Within ωB97X-D3(BJ), the gas-phase abstraction reaction of O atoms with AlH(CH$_{3}$)$_{2}$ to give Al(CH$_{3}$)$_{2}$ and OH is found to have a d(Al-H) for the reacting bond of reactant 1 of 1.59 Å, a Mayer's bond order for the reacting aluminum-hydrogen bond in the first-listed reactant of 0.94 and an Al Hirshfeld charge (first reactant) of 0.55 e. the reactant complex of the gas-phase ligand exchange SiH2Cl2 + AlCl3 → SiHCl3 + AlHCl2 (singlet) was studied in ωB97X-D3(BJ), where its r(Al–H) for the bond made in the reaction equals 3.27 Å and its bond order (Mayer) of the Al–H bond formed on going from reactants to products equals 0.00. Within ωB97X-D3(BJ), gaseous AlH3(PH3) (name: trihydrido(phosphine)aluminium) is found to have an Al–H distance (center to ligand) of 1.595 Å, an Al–P separation of 2.508 Å, a H-Al-H bond angle of 118 deg and a H–Al–P angle of 97 deg. Within ωB97X-D3(BJ), gaseous AlH(NMe2) (name: (dimethylamido)hydridoaluminium) is found to have an Al–H distance (center to ligand) of 1.604 Å, an Al–N separation of 1.780 Å and a H–Al–N angle of 115 deg. Within ωB97X-D3(BJ), the ligand-exchange pathway from AlH(CH$_{3}$)$_{2}$ + SiH$_{2}$I$_{2}$ to Al(CH$_{3}$)$_{2}$I + SiH$_{3}$I in the gas phase is found to have a d(Al-H) for the reacting bond of reactant 1 of 1.59 Å, a Mayer's bond order for the reacting aluminum-hydrogen bond in the first-listed reactant of 0.94, an Al Hirshfeld charge (first reactant) of 0.55 e, a Si–I interatomic distance for the bond undergoing reaction in the second reactant of 2.41 Å, a Mayer bond order of the second reactant's reacting silicon–iodine bond of 1.18 and a Si Hirshfeld charge (reactant 2) of 0.24 e. Within ωB97X-D3(BJ), gaseous AlH(OH) (name: hydrido(hydroxo)aluminium) is found to have an Al–H distance (center to ligand) of 1.600 Å, an Al–O separation of 1.705 Å and a H–Al–O angle of 114 deg. Within ωB97X-D3(BJ), the product complex (PC) for the ligand exchange SiHCl$_{3}$(g) + Al(C$_{2}$H$_{5}$)$_{3}$(g) → SiCl$_{3}$CH$_{2}$CH$_{3}$(g) + AlH(C$_{2}$H$_{5}$)$_{2}$(g) (in the singlet electronic state) is found to have a r(Al–H) for the bond made in the reaction of 1.60 Å and a bond order (Mayer) of the Al–H bond formed on going from reactants to products of 0.95. gaseous AlH2(tBu)⁻ (doublet, anion of: (tert-butyl)dihydridoaluminium) was studied in ωB97X-D3(BJ), where its Al–H distance (center to ligand) equals 1.642 Å, its Al–C distance (center to ligand) equals 2.038 Å, its C–Al–H angle equals 109 deg and its H-Al-H bond angle equals 111 deg.